DFT results

Formula & Space group & Method & Result \\
\hline
Eu$_2$GeRuO$_8$ & P1 & r²SCAN & effective hole mass 7° away from the [1$\bar{1}$0] direction 2.9 m₀; effective mass of holes at 13° to the c-axis 7.2 m₀; effective hole mass 15° away from the [111] direction 28 m₀ \\
Nd$_2$MoTe$_4$O$_{14}$ & P$\bar{1}$ & r²SCAN & hole mass along the a-axis 1.1 m₀; effective hole mass at 19 degrees from the direction perpendicular to the a–c plane 11 m₀; effective mass of holes at 20° to the ab-plane normal 17 m₀ \\
Ba$_6$Bi$_2$Te$_3$O$_{18}$ & Immm & r²SCAN & hole mass along the a-axis 0.70 m₀; b-axis hole mass m$_h$,b 0.81 m₀; hole eff. mass (c direction) 0.92 m₀ \\
CuPdCl6 & C2/m & r2SCAN+rVV10 & hole effective mass along [101] 0.74 m₀; hole effective mass along [10$\bar{1}$] 2.4 m₀ \\